Calculated properties

monoclinic ordered Cs0.5Rb0.5InBr2 (C2), C2 configuration, 67% heteroatomic pairs; hybrid DFT (HSE06); calculated band gap Eg: 2.87 eV
trigonal CaCu2Se2 (P-3m1); DFT (PBEsol); electron band mass: 0.10 m₀
rhombohedral Al4NAs2Sb (R3m); DFT (r2SCAN) (remark: doubtful: differences from other cells or methods may come from unequal k-meshes, smearings or other settings); density of electronic states g(E) within roughly 0.2 eV on either side of the Fermi level: 0.086 states/eV per atom
tetragonal Sr2PtCoSi2 (P-4m2), +1.6% isotropic strain within the (001) plane; DFT (PBEsol) (remark: doubtful); E_strained − E_unstrained: 3.815 meV atom⁻¹
monoclinic Ti12FeCo3 (C2/m), -1% isotropic strain within the (001) plane; DFT (r2SCAN); V/N: 14.7 A^3/atom
trigonal BaMoSbO6 (P-31c); DFT (PBEsol); formation energy: -2.15 eV atom⁻¹
cubic Sr2NiTaO6 (Fm-3m), opposite spins on successive (111) layers; DFT (r2SCAN); net magnetization: 0.00 Bohr magnetons per atom
cubic TaFe4Hg (F-43m); DFT-LDA; V/N: 12.5 A^3/atom
Ag7Zr6F31 (R-3), +0.5% uniaxial strain along [11-20]; evGW0@r2SCAN; calculated minimum vertical band gap: 6.317 eV
Au3VO4 (I-42m); DFT (PBEsol); density of electronic states g(E) within roughly 0.2 eV on either side of the Fermi level: 0.392 states/eV per atom
orthorhombic VRh (Cmmm), uniaxial strain ∥ [010]: -2.25%, transverse dimensions constant; vdW-DF3-opt2; calculated band gap Eg: 0.00 eV
tetragonal GdNi2P2 (I4/mmm); MVS; density of electronic states g(E) within roughly 0.2 eV on either side of the Fermi level: 0.315 states/eV per atom; spin polarization around the Fermi energy: 2.32 %; largest on-site spin moment: 6.773 Bohr magnetons
monoclinic ordered GaTe0.25Se0.75 (Cm); HSE06+D3(BJ); calculated band gap Eg: 1.54 eV
triclinic Ti2TaMoC3 (P-1), P-1 configuration, 60% heteroatomic pairs; PET-MAD-S 1.6 (machine-learned potential); formation energy: -0.74 eV atom⁻¹
monoclinic Ir7Ga3 (C2/m), cell parameters taken from Co7Ga3; GAM (remark: doubtful: a control may not isolate what it is meant to, or may not be quite as described); density of electronic states g(E) within roughly 0.2 eV on either side of the Fermi level: 0.531 states/eV per atom
scheelite CaWO4; DFT (PBEsol); electron band mass: 3.30 m₀